Simulation summary

crystal  case  functional  remark  effective CN in cation plane 7, counted from the surface of higher vacuum energy  effective CN in cation plane 8, counted from the surface of higher vacuum energy
free-standing (112) slab of tetragonal (P42/nmc) HfO2 with 8 cation layers  indices based on a 3.6 × 3.6 × 5.2 Å unit cell, F substituted for 3 O per 36 Å² on each face, 2 F per O removed  r2SCAN+rVV10  not checked against measurements; it may have no barrier to the lower form; only metastable  6.7  6.1
free-standing (100) slab of tetragonal (P42/nmc) ZrO2 with 8 cation layers  indexed with a = 3.6 Å, b = 3.6 Å, c = 5.2 Å, O adatoms in a peroxo configuration, 3 per 37 Å² cell on each face  r2SCAN+rVV10  not checked against measurements; it may have no barrier to the lower form; only metastable  6.7  7.1